O vacancy near the SiO₂/GaN interface, polar faces of GaN, 1.1 Å into the amorphous SiO2 from interface 2, the N face, (000-1), of GaN against SiO2, total charge 0, reaction: Si-Si + HF → Si-F + H-Si / r2SCAN+rVV10 (remark: one path at one site in one model; more than one step, with one saddle converged; not checked against measurements) / Ea (forward) 1.85 eV / backward barrier 1.87 eV
V_O near the SiO₂/4H-SiC interface, polar (0001) and (000-1) faces, 5.2 Å into the amorphous SiO2 from interface 1, the Si face, (0001), of 4H-SiC against SiO2, total charge 0, reaction: Si-Si + a free H atom → Si• + H-Si, or a bridge of H / r2SCAN (remark: one path at one site in one model; the start is hardly a minimum; the climb out of an intermediate well exceeds this barrier; more than one step, with one saddle converged; not checked against measurements) / Ea (forward) 0.02 eV
Ge_2Si≡Ge• near SiO₂ on relaxed Si₀.₂₅Ge₀.₇₅(001), 0.5 Å into the Si0.25Ge0.75 from interface 2, total charge 0, reaction: Ge-H → bare Ge + H in a nearby bond / RPBE (remark: one path at one site in one model; more than one step, with one saddle converged; the same calculation in HSE06 missed its lab check) / Ea (forward) 1.78 eV / backward barrier 0.60 eV
intact Si-O bond near the interface of nitrided SiO₂ on Si(001), 0.9 Å into the amorphous SiO2 from interface 1, total charge 0, reaction: among the atoms of Si-O + H2O, a step that breaks O-H and forms Si-O and O-H / HSE06 (remark: one path at one site in one model; a more direct path may be much lower; a higher saddle may be missing; the reactants have a lower arrangement; not checked against measurements) / Ea (forward) 2.14 eV
V_O near an interface of HfO₂/SiO₂/Si(110), 1.5 Å into the amorphous HfO2 from interface 2, the first interface of SiO2 with HfO2, total charge +1, reaction: H in the O vacancy → the vacancy + H on a nearby anion / HISS (remark: one path at one site in one model; not checked against measurements) / Ea (forward) 2.59 eV / backward barrier 0.46 eV / reaction energy (negative = exothermic) 2.12 eV
silicon dangling bond back-bonded to three silicon atoms near the interface of HfO₂ with Si(001), 0.7 Å into the Si from interface 2, the lower (001) face of Si against HfO2, total charge 0, reaction: Si-F + H2O → Si-OH + HF / HISS (remark: one path at one site in one model; an end point may not be fully relaxed; more than one step, with one saddle converged; the path dips below its start; not checked against measurements) / Ea (forward) 0.78 eV
a regular Al-O bond near the interface of Al2O3 on As-terminated In0.5Ga0.5As(001), 1.7 Å into the amorphous Al2O3 from interface 1, the upper As-terminated (001) face of In0.5Ga0.5As against Al2O3, total charge 0, reaction: Al-O + H2 → Al-H + H-O / HSE06 (remark: one path at one site in one model; may include a change elsewhere in the stack; not checked against measurements) / Ea (forward) 0.92 eV / backward barrier 1.63 eV / reaction energy (negative = exothermic) -0.71 eV
SiO₂/Si₀.₅Ge₀.₅(001) strained to Si, Si dangling bond (backed by two Si and one Ge, a model of the Pb1 centre) near the interface, 1.0 Å into the Si0.5Ge0.5 from interface 1, total charge 0, reaction: Si• + H2O → Si-OH + H / RPBE (remark: one path at one site in one model; the released atom ends up bonded, not free; an end point may not be fully relaxed; not checked against measurements) / Ea (forward) 1.87 eV
regular Si–O bond near the SiO₂/Si₀.₇₅Ge₀.₂₅(001) interface, with the Si₀.₇₅Ge₀.₂₅ strained to Si, 0.8 Å into the amorphous SiO2 from interface 1, total charge 0, reaction: Si-O + NH3 → Si-NH2 + H-O / r2SCAN+rVV10 (remark: one path at one site in one model; may include a change elsewhere in the stack; not checked against measurements) / Ea (forward) 2.31 eV / backward barrier 0.39 eV / reaction energy (negative = exothermic) 1.93 eV
near-interfacial oxygen vacancy in the GeO₂/Ge(001) system, 5.1 Å into the amorphous GeO2 from interface 2, total charge +1, reaction: among the atoms of Ge-H-Ge, a step that breaks Ge-H and forms O-H / HSE06 (remark: one path at one site in one model; a more direct path may be much lower; not checked against measurements) / Ea (forward) 2.56 eV / backward barrier 2.33 eV